Simulation summary

DFT-r2SCAN gives the CuAlSi$_{2}$As$_{4}$(0 1 0) surface in Pc an ionization potential of 5.13 eV.
r2SCAN+rVV10 gives the Cs$_{2}$PbCl$_{2}$F$_{2}$(0 0 1) surface in I4/mmm an ionization potential of 5.69 eV.
DFT-r2SCAN predicts that the CdSb$_{2}$(1 0 0) surface in Pna2$_{1}$ has an ionization potential of 4.58 eV.
DFT-r2SCAN gives the Tl$_{3}$Sc$_{3}$Te$_{2}$Se$_{4}$(0 0 1) surface in C2/m an ionization potential of 3.94 eV.
r2SCAN+rVV10 gives the (110) surface of TlCdAsSe3 in Pmn21 an ionization potential of 5.52 eV.
DFT-r2SCAN gives the HgAl$_{2}$SnAs$_{4}$(1 0 2) surface in I$\bar{4}$2m an ionization potential of 5.34 eV.
DFT-r2SCAN predicts that the Ge$_{3}$P$_{5}$(0 0 1) surface in C2/m has an ionization potential of 5.54 eV.
DFT-r2SCAN predicts that the (100) surface of Ba2Hg(BO3)2 in Aea2 has an ionization potential of 5.23 eV.
r2SCAN+rVV10 gives the scandium bromide(10$\bar{1}$0) surface in P6$_{3}$/mcm an ionization potential of 7.28 eV.
DFT-r2SCAN gives the Sr$_{2}$Br$_{3}$F$_{13}$(1 $\bar{1}$ 1) surface in P$\bar{1}$ an ionization potential of 7.89 eV.
DFT-r2SCAN gives the chalcopyrite zinc tin arsenide(1 1 0) surface in I$\bar{4}$2d an ionization potential of 5.07 eV.
r2SCAN+rVV10 predicts that the Föppl-structure lithium peroxide(10$\bar{1}$0) surface has an ionization potential of 3.60 eV.